Simulation summary

At the BEEF-vdW level, AgGa6Sn (space group Cmmm) (P4/mmm order) shows a density of states N(E) averaged over approximately E_F ± 0.4 eV of 0.377 states/eV per atom.
At the DFT (PBEsol) level, tetragonal ordered Ta1.5Nb0.5Mo (space group P4/mmm, tetragonal) shows a density of states N(E) averaged over approximately E_F ± 0.4 eV of 0.955 states/eV per atom.
At the r2SCAN meta-GGA level, trigonal C4MoNb6Ta (space group P3m1, trigonal) shows a density of states N(E) averaged over approximately E_F ± 0.4 eV of 0.393 states/eV per atom.
According to r2SCAN meta-GGA, orthorhombic CLu4SSe (space group Imma, orthorhombic) has a density of states N(E) averaged over approximately E_F ± 0.4 eV of 0.408 states/eV per atom.
According to HSE06 hybrid DFT, hexagonal As2Sc3Te (space group P63/mmc, hexagonal) has a density of states N(E) averaged over approximately E_F ± 0.4 eV of 0.243 states/eV per atom.
At the DFT (PBEsol) level, monoclinic C2CrHfN2Ti2 (space group Cm, monoclinic) (ordered, space group Cm, 54% unlike pairs) shows a density of states N(E) averaged over approximately E_F ± 0.4 eV of 0.362 states/eV per atom, a near-E_F spin polarization of 3.41 %, a maximum local spin moment of 1.803 Bohr magnetons and an E_rel (reference: Cm ordering, 29% unlike pairs) of -9.059 meV per atom.
At the rev-vdW-DF2 level, trigonal CrSe2Te4W2 (space group P3m1, trigonal) (magnetic moments reversed on every other (10-10) plane) shows a density of states N(E) averaged over approximately E_F ± 0.4 eV of 0.367 states/eV per atom and a maximum local spin moment of 1.822 Bohr magnetons.
According to DFT-LDA, monoclinic MoPdSe4 (space group P21/c, monoclinic) has a density of states N(E) averaged over approximately E_F ± 0.4 eV of 0.601 states/eV per atom.
At the r2SCAN meta-GGA level, tetragonal HfIrSb (space group P4/nmm, tetragonal) (remark: doubtful) shows a density of states N(E) averaged over approximately E_F ± 0.4 eV of 0.300 states/eV per atom.
According to TM, hexagonal As3B2Ga (space group P63mc, hexagonal) ((0001) in-plane biaxial strain of -1%) has a density of states N(E) averaged over approximately E_F ± 0.4 eV of 0.095 states/eV per atom.
At the HSE12s level, tetragonal Fe2Pb3Rh8SnZn2 (space group I4/mmm, tetragonal) (uniaxial [001] strain of +1.6%, laterally clamped) (remark: doubtful: the run may have ended in a false, metastable or unconverged electronic or spin state) shows a density of states N(E) averaged over approximately E_F ± 0.4 eV of 0.297 states/eV per atom, a near-E_F spin polarization of -27.28 % and a maximum local spin moment of 3.818 Bohr magnetons.
At the r²SCAN+SOC level, Ni8AuInSn2 (space group P3m1) (at 16 GPa) shows a density of states N(E) averaged over approximately E_F ± 0.4 eV of 0.696 states/eV per atom.
At the DFT (PBEsol) level, trigonal Al2Co8TaW (space group P3m1, trigonal) shows a density of states N(E) averaged over approximately E_F ± 0.4 eV of 1.249 states/eV per atom, a near-E_F spin polarization of -8.65 % and a maximum local spin moment of 0.786 Bohr magnetons.
According to r2SCAN meta-GGA, orthorhombic Hf3Ir6LuY2 (space group Immm, orthorhombic) has a density of states N(E) averaged over approximately E_F ± 0.4 eV of 0.593 states/eV per atom.
According to r2SCAN meta-GGA, hexagonal Al9Co2Sr (space group P6/mmm, hexagonal) has a density of states N(E) averaged over approximately E_F ± 0.4 eV of 0.166 states/eV per atom.
According to r2SCAN meta-GGA, monoclinic Au3Co3Sn2 (space group Pm, monoclinic) (under uniaxial strain of +2% in the [010] direction) has a density of states N(E) averaged over approximately E_F ± 0.4 eV of 0.557 states/eV per atom and a maximum local spin moment of 1.709 Bohr magnetons.
According to DFT (PBEsol), rhombohedral ordered Sn0.5Ge1.5C5 (space group R3m, rhombohedral) has a density of states N(E) averaged over approximately E_F ± 0.4 eV of 0.090 states/eV per atom.
At the HSE06 hybrid DFT level, cubic As4Zr3 (space group I-43d, cubic) (under uniaxial strain of -1.6% in the [001] direction) shows a density of states N(E) averaged over approximately E_F ± 0.4 eV of 0.142 states/eV per atom.
At the HSE06 hybrid DFT level, CaY2Au2AgIn3 (space group Imm2) shows a density of states N(E) averaged over approximately E_F ± 0.4 eV of 0.362 states/eV per atom.
At the HSE06 hybrid DFT level, Co4IrNiAl6 (space group P4mm) shows a density of states N(E) averaged over approximately E_F ± 0.4 eV of 0.278 states/eV per atom, a near-E_F spin polarization of -2.71 % and a maximum local spin moment of 1.174 Bohr magnetons.
According to optB88-vdW, monoclinic Al8Ta2W (space group C2/m, monoclinic) has a density of states N(E) averaged over approximately E_F ± 0.4 eV of 0.400 states/eV per atom.
According to HSE12, monoclinic NbPt2S8Zr (space group C2/m, monoclinic) has a density of states N(E) averaged over approximately E_F ± 0.4 eV of 0.167 states/eV per atom.
According to DFT-LDA, Ti2Co8Zn3InGa2 (space group I4/mmm) has a density of states N(E) averaged over approximately E_F ± 0.4 eV of 0.529 states/eV per atom.
At the BEEF-vdW level, monoclinic ordered Hf0.25Zr0.75Si2 (space group Cm, monoclinic) (Imm2 ordered phase) shows a density of states N(E) averaged over approximately E_F ± 0.4 eV of 0.276 states/eV per atom.
According to MS1, monoclinic NbS5Se3Sn3 (space group Cm, monoclinic) (under 0.5 GPa) has a density of states N(E) averaged over approximately E_F ± 0.4 eV of 0.303 states/eV per atom.
At the DFT (PBEsol) level, cubic As3Mn4Ru8Sb (space group Pm-3m, cubic) (under uniaxial strain of -2.25% in the [001] direction) shows a density of states N(E) averaged over approximately E_F ± 0.4 eV of 0.620 states/eV per atom, a near-E_F spin polarization of 71.75 %, a maximum local spin moment of 3.397 Bohr magnetons, an energy relative to the unstrained structure of 5.111 meV per atom and a σ_uniaxial (tensile > 0) of -5.418 GPa.
At the DFT (PBEsol) level, orthorhombic dichromium boride shows a density of states N(E) averaged over approximately E_F ± 0.4 eV of 0.808 states/eV per atom.
According to r²SCAN+SOC, orthorhombic AsNiV (space group Pnma, orthorhombic) (under uniaxial strain of +1% in the [100] direction) has a density of states N(E) averaged over approximately E_F ± 0.4 eV of 0.633 states/eV per atom.
According to MS0, trigonal Hf3Se9TeTi2 (space group P3m1, trigonal) (under 4.5 GPa) has a density of states N(E) averaged over approximately E_F ± 0.4 eV of 0.212 states/eV per atom.
At the r2SCAN meta-GGA level, trigonal Ir6PdSn4 (space group P3m1, trigonal) (at the lattice parameters of PdNi6Sn4) shows a density of states N(E) averaged over approximately E_F ± 0.4 eV of 0.511 states/eV per atom.
According to WC, NiAg8In5 (space group Amm2) has a density of states N(E) averaged over approximately E_F ± 0.4 eV of 0.346 states/eV per atom.
At the DFT (PBEsol) level, monoclinic Al4AsGa2N5 (space group Cm, monoclinic) shows a density of states N(E) averaged over approximately E_F ± 0.4 eV of 0.071 states/eV per atom.